First-principles data

Calculations on trigonal Al3SbAs2 (11-20) (space group P3m1) (slab thickness = 6.3 Å) with HSE06@PBE yield a calculated smallest direct gap of 0.778 eV. Calculations on the (001) surface of Ir2SbAsS2 (space group P21) (11.8 Å film) with PBE0@PBE yield a calculated smallest direct gap of 1.638 eV. Calculations on a film, in (010) orientation, of AlGa2AsSb2 (~9 Å thick ({100} of the parent tetragonal lattice)) with HSE06@PBE yield a calculated smallest direct gap of 1.355 eV. With PBE+D3, we obtain for the (100) surface of Ga5As4Sb (space group Imm2) (8.2 Å film) a calculated smallest direct gap of 0.922 eV.